{"formula": "Ru₂NiPdP₂", "sg": "P4̄m2, #115", "xc": "LDA", "energy of mixing from RuPdP and RuNiP in the F-43m structure [meV/atom]": 18.55}